## trigonal AlGeO3 (10-10) (P-31m, no. 162), d_slab = 4.2 Å
r²SCAN results
γ_surf: 1.49 J/m2

## tetragonal NiIr8 (I4/mmm, no. 139)
N12 results
calculated energy band gap: 0.00 eV

## Zr4CN (I41md), (110) surface, 5.4 Å film
optB88-vdW results
density of states N(E) averaged over approximately EF ± 0.2 eV: 0.911 states/eV per atom

## U2N3 (P-3m1), S substituting for N (4-fold site), 1 in 18
PBEsol results
density of states N(E) averaged over approximately EF ± 0.4 eV: 1.355 states/eV per atom
spin polarisation in the vicinity of the Fermi level: 58.05 %
M_tot per cell: 18.84 μB
maximum local spin moment: 1.280 μB

## cubic AlZnIr2 (110) (Fm-3m, no. 225), d_slab = 12.7 Å
PBEsol results
remark: doubtful
density of states N(E) averaged over approximately EF ± 0.2 eV: 0.579 states/eV per atom

## monoclinic AgAu2Ba8P (P2/m, no. 10), neutral N interstitial defect, 24-atom supercell
HSE06 results
density of states N(E) averaged over approximately EF ± 0.4 eV: 0.577 states/eV per atom

## orthorhombic ordered InAs0.5Sb0.5 (Pmc2_1, no. 26), neutral In on the Sb site, pure-element reservoirs, 32-atom supercell
SevenNet-l3i5+D3(BJ) (machine-learned potential) results
energy of formation: 1.04 eV

## γ-ZrH (P42/mmc), (101) surface, 8.1 Å film
LDA results
γ_surf: 1.83 J/m2

## RbAgS3, (001) film, about 10 Å thick (on the ordered crystal's own axes), with Te for the outermost S
vdW-DF2 results
electron affinity: 3.72 eV

## monoclinic Al2InSb3 (010) (Cc, no. 9), d_slab = 6.7 Å
HSE06 results
electron affinity: 4.49 eV

## tetragonal VCu2S4 (P-42m, no. 111)
rVV10 results
elastic modulus C33: 29.17 GPa
elastic modulus C44: 3.18 GPa
ν_VRH: 0.327

## Cs4RhO4 (I4/m)
PBEsol results
remark: not the ground state
bulk modulus B0: 24 GPa

## AgPt2, thin film exposing the (11-20) face, ~12 Å thick ({110} of the parent cubic lattice), outermost Ag replaced by Au
PBEsol results
mean distance to the closest neighbouring atom: 2.694 angstrom
thickness t measured between outermost atomic centres: 11.17 angstrom
nearest-neighbour distance from a substitution site to the rest of the slab: 2.725 angstrom

## monoclinic Nb6Ti2Zr (C2/m, no. 12)
PBEsol results
remark: without LO-TO splitting
top zone-centre optical mode: 203 cm^-1

## Zr6PtPd (Pm-3), Ti substituting for Zr, 1 in 24
r²SCAN results
a-axis length: 5.441 angstrom
mean dopant–neighbour distance over the 14 closest atoms: 3.129 angstrom
ΔV/V (per-atom volumes): -0.909 %

## tetragonal MnSr2Si2O7 (P-42_1m, no. 113), neutral Cu interstitial defect, 48-atom supercell
r²SCAN results
M_tot per cell: 19 μB
maximum local spin moment: 4.183 μB

## Ga5NPAs3 (Cm), (010) surface, 7.6 Å film
HSE06 results
mean distance to the closest neighbouring atom: 2.197 angstrom
distance between the top and bottom atomic planes of the slab: 6.535 angstrom
minimum interatomic distance: 1.870 angstrom

## tetragonal Cu4Sc2Y2O4TeSe3 (I4mm, no. 107)
PBEsol results
electron band mass: 1.79 mₑ

## tetragonal AlAgO2 (I-42d, no. 122)
PBEsol results
arithmetic mean of the Voigt and Reuss shear moduli: 15.64 GPa
aggregate Young's modulus Y (VRH): 45.08 GPa
elastic modulus C11: 154.7 GPa
elastic modulus C12: 128.5 GPa
elastic modulus C13: 111.2 GPa
elastic modulus C33: 141.6 GPa

## tetragonal Al2GaCu5 (100) (I4/mmm, no. 139), d_slab = 10.5 Å
r²SCAN results
mean distance to the closest neighbouring atom: 2.497 angstrom
distance between the top and bottom atomic planes of the slab: 8.616 angstrom
minimum interatomic distance: 2.478 angstrom

## triclinic Cd6SSe4Te (P1, no. 1)
HSE06 results
calculated max. energy gap near EF: 1.498 eV
calculated energy gap between occupied and unoccupied states: 1.498 eV

## rhombohedral SnGe2Si3N8 (R3m, no. 160), Bi substitutional on Ge (4-fold site), site fraction 1/4
PBEsol results
remark: doubtful
M_tot per cell: 0.328 μB
maximum local spin moment: 0.087 μB

## trigonal Mn6CN2 (P-31m, no. 162)
PBEsol results
magnetization M: 1.17 μB/atom

## BaIrIn4 (Pmma), Ga substituting for In (next to 2 Ir), 1 in 16
HSE06 results
substitution energy: -0.42 eV

## cubic GaNiFe6N2 (Fm-3m, no. 225), neutral Ni on the Ga site, pure-element reservoirs, 40-atom supercell
LDA results
energy of formation: 1.18 eV

## orthorhombic TaScO4 (100) (Pmn2_1, no. 31), d_slab = 3.9 Å
PBEsol results
ionization potential: 7.64 eV

## monoclinic Ga2Cu2SeTe3 (Cm, no. 8)
r²SCAN results
a-axis length: 11.79 angstrom
b: 8.421 angstrom
c: 8.383 angstrom
density: 5.812 g/cm³
mean distance to the closest neighbouring atom: 2.494 angstrom
β angle of the conventional unit cell: 90.27 degrees

## hexagonal Cd2Ca (P6_3/mmc, no. 194)
r2SCAN+SOC results
density of states N(E) averaged over approximately EF ± 0.4 eV: 0.431 states/eV per atom

## Pt2Cu5Ge (Pbam), (100) surface, 5.2 Å film
r²SCAN results
γ_surf: 1.60 J/m2

## cubic CrNb (110) (Pm-3m, no. 221), d_slab = 8.7 Å
rVV10 results
calculated energy band gap: 0.00 eV

## ThRuSi3 (I4mm), neutral Ru-on-Th antisite, 25-atom cell, from the pure elements
PBEsol results
energy of formation: 4.29 eV

## rhombohedral Al3Cu2Ni2 (11-20) (R3m, no. 160), d_slab = 4.0 Å
PET-OMat-S (machine-learned potential) results
γ_surf: 1.46 J/m2